{"compound": "BaPbRu2O6", "space_group": "P3m1", "method": "r2SCAN meta-GGA", "remark": "doubtful: the cell and its end members may not have kept one structure", "mixing energy relative to BaRuO3 and PbRuO3 in the P63mc structure [meV per atom]": 8.306}